DFT results

Q: What does RPBE give for the (0001) surface of CoPt2Cu [R-3m] (remark: on the Cu side of (0001), next to Cu, at a higher saddle than the lowest, with the bond at 1.77 Å)?
A: The ETS for O2 dissociation in RPBE is -0.46 eV.